Crystal	Method	E_rel (start = 0) [eV]
MoS2: monolayer MoS2 with 2 Mo and 1 Pd added, structure 77e3a4	PBEsol	5.42
Al2O3: the α-Al2O3(0001) surface with 2 Cl and 2 H added, structure 08b7dd	PBEsol	-0.01
SiO2: α-quartz with 1 O and 3 H added, and 1 Si removed, structure 8a97ce	PBEsol	-11.55
Si: the Si(001) surface with 3 Ge added, structure 57448b	PBEsol	-0.51
SiC: 4H-SiC with 1 N added, and 1 C and 1 Si removed, in charge state −1, structure 7d635b	PBEsol	3.23
HfO2: monoclinic HfO2 with 3 H added, in charge state +1, structure 9bb198	PBEsol	-1.20
GaN: the GaN(10−10) surface with 1 O and 3 H added, structure 7beba7	PBEsol	-0.52
AlN: AlN with 2 B and 1 Si added, and 2 Al removed, in charge state +2, structure 438c02	PBEsol	-2.49
Cu: the Cu(111) surface with 1 O and 1 Si added, structure 328ac6	DFT-r2SCAN	-0.01
Ru: the Ru(0001) surface with 4 N added, structure 275669	DFT-r2SCAN	-2.12